Simulation summary

Formula	Symmetry	Method	Result
MnBaO$_2$Se	Cmcm	DFT (r2SCAN)	Ba-projected mean phonon frequency 93 cm^-1; Mn-projected mean phonon frequency 298 cm^-1; O-projected mean phonon frequency 415 cm^-1; Se-projected mean phonon frequency 127 cm^-1
ScO2	C2/m	DFT (r2SCAN)	Sc-projected mean phonon frequency 294 cm^-1; O-projected mean phonon frequency 457 cm^-1
AuLaCaTe$_3$	Cmcm	r2SCAN+rVV10	Ca-projected mean phonon frequency 124 cm^-1; La-projected mean phonon frequency 102 cm^-1; Au-projected mean phonon frequency 52 cm^-1; Te-projected mean phonon frequency 98 cm^-1
La$_3$Sb$_5$O$_{12}$	I-43m	DFT (r2SCAN)	La-projected mean phonon frequency 136 cm^-1; Sb-projected mean phonon frequency 162 cm^-1; O-projected mean phonon frequency 379 cm^-1
KAmSe4	P4/nbm	r2SCAN+rVV10	K-projected mean phonon frequency 113 cm^-1; Am-projected mean phonon frequency 79 cm^-1; Se-projected mean phonon frequency 131 cm^-1
caesium permanganate	Pnma	DFT (r2SCAN)	Cs-projected mean phonon frequency 59 cm^-1; Mn-projected mean phonon frequency 439 cm^-1; O-projected mean phonon frequency 427 cm^-1
RuGaO$_4$	P2$_1$/c	DFT (r2SCAN)	Ga-projected mean phonon frequency 212 cm^-1; Ru-projected mean phonon frequency 265 cm^-1; O-projected mean phonon frequency 470 cm^-1
niobium diantimonide	C2/m	DFT (r2SCAN)	Nb-projected mean phonon frequency 192 cm^-1; Sb-projected mean phonon frequency 136 cm^-1